Calculated properties

C incorporated at one Si lattice site in the surface plane of NiSi(010) with mixed Ni–Si termination, axes b < a < c by RPBE on rescaled rev-vdW-DF2 geometries (remark: the same calculation in rev-vdW-DF2 missed its lab check on pure metals) => C-on-Si formation energy E_form (chemical potentials: gas-phase CH4 − 2 H2 for C, elemental solid for Si) 3.71 eV, segregation energy relative to the equivalent site 5.0 Å below the surface (negative if this site is favored) -0.81 eV
Pt_Nb defect 4.6 Å below the Nb(110) surface by RPBE on rescaled rev-vdW-DF2 geometries (remark: the same calculation in rev-vdW-DF2 missed its lab check on pure metals) => Pt-for-Nb substitution energy vs. solid platinum and niobium -1.85 eV
arsenic incorporated at one Si lattice site 0.6 Å beneath the Si-terminated (111) surface of TiSi2 (C54), axes a < b < c by BEEF-vdW on rescaled rev-vdW-DF2 geometries (remark: the same calculation in rev-vdW-DF2 missed its lab check on pure metals; the clean surface is partly reconstructed) => reaction energy of As-for-Si substitution by AsH3 gas, with 3/2 H2(g) and solid Si as by-products -1.27 eV, segregation energy relative to the equivalent site 4.4 Å below the surface (negative if this site is favored) -0.79 eV
substitutional C atom in the top layer of Pd(100), C relaxes off the site by r2SCAN+rVV10 on rescaled rev-vdW-DF2 geometries (remark: the same calculation in rev-vdW-DF2 missed its lab check on pure metals) => C-on-Pd formation energy E_form (chemical potentials: gas-phase CH4 − 2 H2 for C, elemental solid for Pd) 1.85 eV, segregation energy relative to the equivalent site 3.9 Å below the surface (negative if this site is favored) -0.68 eV
Al_Ru defect 2.3 Å below the Ru(10-11) surface by BEEF-vdW on rescaled rev-vdW-DF2 geometries (remark: the same calculation in rev-vdW-DF2 missed its lab check on pure metals) => Al-for-Ru substitution energy vs. solid aluminum and ruthenium -0.69 eV, segregation energy relative to the equivalent site 4.4 Å below the surface (negative if this site is favored) 0.04 eV
Ir on Ru's site in amorphous Ru50Ta50, mean over sites by r²SCAN (remark: not checked against measurements; a learned potential made the glass; only 2 sites gave a value) => E_sub (vs. bulk Ir and bulk Ru) -0.68 eV
substitutional Ga at the Ta site 4.2 Å below the Si-terminated TaSi2(10-12) surface by RPBE on rescaled rev-vdW-DF2 geometries (remark: the same calculation in rev-vdW-DF2 missed its lab check on pure metals) => reaction energy of Ga-for-Ta substitution by GaH3 gas, with 3/2 H2(g) and solid Ta as by-products 2.70 eV
stepped Mo(321) with one Mo atom at a depth of 2.3 Å replaced by Ta by BEEF-vdW on rescaled rev-vdW-DF2 geometries (remark: the same calculation in rev-vdW-DF2 missed its lab check on pure metals) => Ta-for-Mo substitution energy vs. solid tantalum and molybdenum -0.52 eV, segregation energy relative to the equivalent site 4.0 Å below the surface (negative if this site is favored) -0.02 eV
substitutional Mg at the Ni site 3.8 Å below the Si-terminated NiSi2(111) surface by RPBE on rescaled rev-vdW-DF2 geometries (remark: the same calculation in rev-vdW-DF2 missed its lab check on pure metals; metastable, as a structure with a displaced host atom lies lower) => substitution energy of Mg for Ni relative to solid Mg and ferromagnetic bulk Ni 3.69 eV
Ge_Cu defect 2.1 Å below the Cu(111) surface by rev-vdW-DF2 (remark: this method missed its lab check on pure metals) => Ge-for-Cu substitution energy vs. solid germanium and copper 0.09 eV, segregation energy relative to the equivalent site 4.1 Å below the surface (negative if this site is favored) 0.06 eV
antisite Si (Nb site, 1.2 Å deep) in Si-terminated NbSi2(10-12), Si relaxes off the site by r2SCAN+rVV10 on rescaled rev-vdW-DF2 geometries (remark: the same calculation in rev-vdW-DF2 missed its lab check on pure metals) => Si-for-Nb substitution energy vs. solid silicon and niobium 2.75 eV, segregation energy relative to the equivalent site 4.1 Å below the surface (negative if this site is favored) -1.69 eV
antisite Al (Ta site, 4.0 Å deep) in Al-terminated Al3Ta(110) by RPBE on rescaled rev-vdW-DF2 geometries (remark: the same calculation in rev-vdW-DF2 missed its lab check on pure metals) => Al-for-Ta substitution energy vs. solid aluminum and tantalum 1.88 eV